Calculated properties

Calculations on TiSiC2 (R3m, #160) with DFT-PBEsol yield a G_VRH of 64.46 GPa, a VRH-averaged elastic modulus E of 173.7 GPa, an elastic constant C11 of 348.7 GPa and an elastic constant C12 of 112.9 GPa.